Simulation summary

PBEsol predicts that Ag1 Ga1 Hg2 Te4 in I$\bar{4}$2m (-0.75% biaxial strain in the (001) plane) has a total energy per atom referenced to zero strain of 0.505 meV atom⁻¹ and a ⟨σ$_{∥}$⟩ (tension positive) of -0.330 GPa.